First-principles data

Crystal; Case; Functional; net spin within the atom's Voronoi cell [electrons]
c-Si; platinum–hydrogen defect pair (Pt(Si)–H(i)), charge 0, spin 1/2, about Cs symmetry, nucleus: Si with 4 Si at 2.35 to 2.36 Å, 3.95 Å from the atom with the most spin, mean of 2 alike; DD-PBE0 on HSE06 geometries; 0.021